We ran DFT (PBEsol) on B2 nickel monoaluminide (Pm-3m, no. 221) (-2% axial strain in the [110] direction) and found that its lowest q = 0 optical phonon frequency ν_opt (minus sign if imaginary) is 294.7 cm⁻¹.